beta-gallia [#12], oxygen interstitial neighboring gallium-site germanium (O(i)–Ge(Ga)), charge 0, spin 1/2, on the Ga site with 4 O at a mean 1.84 Å, about C1 symmetry, nucleus: Ga with 5 O at 1.86 to 1.99 Å, 1.99 Å from the atom with the most spin; DD-PBE0 on HSE06 geometries (remark: this charge is never the stable one; the isotropic part lacks core polarization); isotropic ⁶⁹Ga hyperfine coupling a -52.3 MHz; axial ⁶⁹Ga hyperfine coupling b (A∥ = a + 2b) 2.09 MHz
wurtzite gallium mononitride, beryllium at an interstitial site neighboring gallium-site iron (Be(i)–Fe(Ga)), charge +1, spin 2, about Cs symmetry, nucleus: Ga with 4 N at 1.88 to 2.02 Å and 1 Be at 2.27 Å, 3.6 Å from the atom with the most spin, mean of 2 alike; DD-PBE0 on HSE06 geometries (remark: the isotropic part lacks core polarization); isotropic ⁶⁹Ga hyperfine coupling a 7.46 MHz; axial ⁶⁹Ga hyperfine coupling b (A∥ = a + 2b) 0.69 MHz